Computed values

[ωB97M-V//ωB97X-D3(BJ)] gaseous HfCpBr2, name: dibromo(cyclopentadienyl)hafnium (remark: a ground state's spin is unsure): Hf 5d share of the extra electron's orbital in the relaxed anion = 58 %, Hf 6s share of the extra electron's orbital in the relaxed anion = 19 %, C 2p share of the extra electron's orbital in the relaxed anion = 17 %, share of the extra electron's orbital in the relaxed anion that lies outside the free atoms' occupied shells = 5 %, root-mean-square radius of the extra electron's orbital in the relaxed anion = 2.0 Å
[ωB97M-V//ωB97X-D3(BJ)] gaseous Hf(GeH3)Cl3, name: trichloro(germyl)hafnium: Hf 5d share of the extra electron's orbital in the relaxed anion = 68 %, Hf 6s share of the extra electron's orbital in the relaxed anion = 11 %, Cl 3p share of the extra electron's orbital in the relaxed anion = 8 %, share of the extra electron's orbital in the relaxed anion that lies outside the free atoms' occupied shells = 10 %, root-mean-square radius of the extra electron's orbital in the relaxed anion = 1.8 Å
[ωB97M-V//ωB97X-D3(BJ)] gaseous HfCl3I, name: trichloroiodohafnium: Hf 5d share of the extra electron's orbital in the relaxed anion = 61 %, Hf 6s share of the extra electron's orbital in the relaxed anion = 16 %, Cl 3p share of the extra electron's orbital in the relaxed anion = 8 %, I 5p share of the extra electron's orbital in the relaxed anion = 5 %, share of the extra electron's orbital in the relaxed anion that lies outside the free atoms' occupied shells = 10 %, root-mean-square radius of the extra electron's orbital in the relaxed anion = 1.8 Å
[ωB97M-V//ωB97X-D3(BJ)] gaseous HfCpH2, name: (cyclopentadienyl)dihydridohafnium (remark: a ground state's spin is unsure): Hf 5d share of the extra electron's orbital in the relaxed anion = 57 %, C 2p share of the extra electron's orbital in the relaxed anion = 19 %, Hf 6s share of the extra electron's orbital in the relaxed anion = 17 %, share of the extra electron's orbital in the relaxed anion that lies outside the free atoms' occupied shells = 6 %, root-mean-square radius of the extra electron's orbital in the relaxed anion = 2.1 Å
[ωB97M-V//ωB97X-D3(BJ)] gaseous HfF2(NMe2)2, name: bis(dimethylamido)difluorohafnium (remark: the ion is at best metastable): Hf 5d share of the extra electron's orbital in the relaxed anion = 40 %, Hf 6s share of the extra electron's orbital in the relaxed anion = 36 %, N 2p share of the extra electron's orbital in the relaxed anion = 7 %, share of the extra electron's orbital in the relaxed anion that lies outside the free atoms' occupied shells = 12 %, root-mean-square radius of the extra electron's orbital in the relaxed anion = 2.0 Å
[ωB97M-V//ωB97X-D3(BJ)] gaseous Hf(NMe2)3(OH), name: tris(dimethylamido)(hydroxo)hafnium (remark: more diffuse functions might bind the anion more; the ion is at best metastable): Hf 5d share of the extra electron's orbital in the relaxed anion = 29 %, Hf 6s share of the extra electron's orbital in the relaxed anion = 23 %, H 1s share of the extra electron's orbital in the relaxed anion = 4 %, share of the extra electron's orbital in the relaxed anion that lies outside the free atoms' occupied shells = 33 %, root-mean-square radius of the extra electron's orbital in the relaxed anion = 2.9 Å
[ωB97M-V//ωB97X-D3(BJ)] gaseous Hf(vinyl)(OMe)3, name: trimethoxo(vinyl)hafnium (remark: the ion is at best metastable): Hf 5d share of the extra electron's orbital in the relaxed anion = 39 %, Hf 6s share of the extra electron's orbital in the relaxed anion = 26 %, C 2p share of the extra electron's orbital in the relaxed anion = 6 %, share of the extra electron's orbital in the relaxed anion that lies outside the free atoms' occupied shells = 21 %, root-mean-square radius of the extra electron's orbital in the relaxed anion = 2.5 Å
[ωB97M-V//ωB97X-D3(BJ)] gaseous Hf(NH2)(NMe2)3, name: amidotris(dimethylamido)hafnium (remark: the ion is at best metastable): Hf 5d share of the extra electron's orbital in the relaxed anion = 42 %, Hf 6s share of the extra electron's orbital in the relaxed anion = 24 %, N 2p share of the extra electron's orbital in the relaxed anion = 5 %, share of the extra electron's orbital in the relaxed anion that lies outside the free atoms' occupied shells = 20 %, root-mean-square radius of the extra electron's orbital in the relaxed anion = 2.5 Å